| formula | symmetry | case | method | remark | result |
|---|---|---|---|---|---|
| Zn3STe2 | Cm | - | Stillinger-Weber (force field) | - | bulk modulus B0 85 GPa |
| In3Ag2Au3Pd4 | Imm2 | - | DFT (r2SCAN) | - | DOS within ~0.4 eV of EF 0.331 states/eV per atom |
| TaTiRu2 | P4/mmm | (110) surface, 6.5 Å film | PW91 | doubtful: it includes the strain energy of another functional's geometry | surface energy γ 2.2 J/m² |
| Zn2K2O3 | P21/c | - | DFT-PBEsol | - | atomic volume 15 Å3/atom |